First-principles data

When the (001) surface of Hf2TiO6 (P4_2/mnm) (18.7 Å thick layer) is calculated with DFT (LDA), the calculated band gap Eg is 2.62 eV.
When Hf3Mn2Pd (P4/mmm) is calculated with DFT (r2SCAN), the heat of formation is -0.27 eV/atom.
We ran r2SCAN+rVV10 on a 2D sheet of Mn2NiO8 (P-3) (1L nanosheet) and found that its E_vac − E_CBM is 7.02 eV.
When a vanadium-for-Ta substitution (12-fold site) in Ta3B2 (P4/mbm) (substituted fraction x = 1/18) is calculated with DFT (r2SCAN), the N(E) within ~0.4 eV of EF is 0.272 states/eV per atom.
When a neutral Nb-on-Ta antisite in Sr2TaNbO6 (P4/mmm) (40-atom cell, from the pure elements) is calculated with MS2 (remark: doubtful: it includes the strain energy of another functional's geometry), the energy of formation is 0.63 eV.
We ran mBEEF on Ag3Cu4 (I4mm) (remark: doubtful: it includes the strain energy of another functional's geometry) and found that its heat of formation is 0.08 eV/atom.
We ran DFT (r2SCAN) on Sb(S) in Al2SSe2 (I4_1md) (substituted fraction x = 1/6) and found that its net spin magnetisation per cell is 1 Bohr magnetons and its maximum atom-resolved spin moment is 0.364 Bohr magnetons.
When Ni6AuAg3Sn2 (P3m1) is calculated with PET-OMat-S (machine-learned potential), the isotropic shear modulus μ (Hill approximation) is 37.62 GPa, the VRH Young's modulus is 101.8 GPa, the c11 is 167.1 GPa, the c12 is 87.42 GPa, the c13 is 84.51 GPa and the c33 is 195.4 GPa.
We ran HSE06@PBE on a neutral Si-on-Ge antisite (site 1 of 3) in Ge3Sn2SiN8 (Pm) (28-atom cell) and found that its calculated largest energy gap near the Fermi level is 2.797 eV and its calculated energy of the lowest unoccupied state relative to the highest occupied state is 2.797 eV.
We ran DFT (r2SCAN) on BaMg6Ag4 (P-6m2) and found that its lattice parameter a is 7.925 Å and its cell length c is 4.611 Å.
When Y5PdTe4 (I4/m) is calculated with DFT (r2SCAN), the calculated band gap Eg is 0.00 eV.
When Ba2Ca2P2O (I4/mmm) is calculated with DFT-PBEsol, the compression modulus is 53 GPa.
When Nb6Mn5Ru (Immm) is calculated with PET-OMat-S (machine-learned potential), the isotropic shear modulus μ (Hill approximation) is 85.21 GPa, the VRH Young's modulus is 224.8 GPa, the isotropic Poisson ratio (VRH) is 0.319, the longitudinal sound velocity vl (polycrystalline) is 6.062 km/s, the shear sound speed (polycrystalline) is 3.124 km/s and the Debye characteristic temperature from elastic data is 424.3 K.
We ran hybrid DFT (HSE06) on a (10-10)-oriented slab of AuPd2InSn2 (approximately 12 Å thick, indexed in the ordered unit cell, with Cu on the outermost Sn sites) and found that its calculated band gap Eg is 0.00 eV.
When P(Fe)⁰ in hexagonal MnFeP (P-62m) (supercell of 27 atoms) is calculated with HISS, the N(E) within ~0.4 eV of EF is 0.241 states/eV per atom, the DOS spin polarization near EF is 27.53 %, the net spin magnetisation per cell is 44.97 Bohr magnetons and the maximum atom-resolved spin moment is 3.902 Bohr magnetons.
When Cu(i)⁰ in cubic perovskite BaSnO3 (40-atom cell, chemical potentials of the pure elements) is calculated with vdW-DF-cx (remark: doubtful: it includes the strain energy of another functional's geometry), the energy of formation is 4.33 eV.
We ran hybrid DFT (HSE06) on a neutral P vacancy (site 4 of 6) in Ga4P3As (Pm) (32-atom cell) and found that its calculated largest energy gap near the Fermi level is 0.429 eV and its calculated energy of the lowest unoccupied state relative to the highest occupied state is 0.000 eV. In experiments on GaP0.75As0.25 (alloy, F-43m), the band gap is 2.12 eV (300 K, indirect, single-crystal epitaxial film, optical measurement).
When Xe(i)⁰ in LaCu2F8 (I422) (supercell of 33 atoms) is calculated with HISS, the net spin magnetisation per cell is 3 Bohr magnetons and the maximum atom-resolved spin moment is 0.967 Bohr magnetons.
When Fe substituting for Ru in YRuGa5 (P4/mmm) (1 in 4) is calculated with DFT (r2SCAN), the substitution energy E_sub is 1.24 eV.
When Ni2AlP (P21/c) is calculated with MACE-MPA-0 (machine-learned potential), the isotropic shear modulus μ (Hill approximation) is 59.31 GPa, the VRH Young's modulus is 156.4 GPa, the isotropic Poisson ratio (VRH) is 0.318, the longitudinal sound velocity vl (polycrystalline) is 6.189 km/s, the shear sound speed (polycrystalline) is 3.195 km/s and the Debye characteristic temperature from elastic data is 458.6 K.
We ran PET-OMAD-S (machine-learned potential) on RuAl6Si2 (P-62m) and found that its wavenumber of the lowest-lying optical phonon at the Brillouin zone centre (negative if imaginary) is 100.4 cm-1.
We ran DFT (r2SCAN) on the (10-11) surface of Ru4Rh (P-3m1) (9.3 Å thick layer) and found that its specific surface energy is 3.22 J m-2.
We ran hybrid DFT (HSE06) on ordered In3Se0.25S0.75 (R-3m) and found that its heat of formation is -0.21 eV/atom.
We ran r2SCAN+D4 on P substituting for S in In2S2Se (I41md) (1 in 16) and found that its substitution energy E_sub is 2.36 eV.